Simulation summary

- gas-phase dissociative electron attachment e⁻ + SbH(iPr)2 → Sb(iPr)2⁻ + H: B2GP-PLYP-D3(BJ)//ωB97X-D3(BJ) (remark: not checked against measurements) thermochemical threshold energy at 0 K 1.71 eV
- bare Au(111), band of the symmetric Si-C stretch of CH3 bonded to Si (one mode per cell) at the reacting site after the step SiMe3(NMe2) → SiMe3* + NMe2*, 1.2 nm² cell: rev-vdW-DF2 (remark: such values missed their lab check in r2SCAN+rVV10; the real surface's full reconstruction is left out; the product may have lower forms) harmonic wavenumber 599 cm-1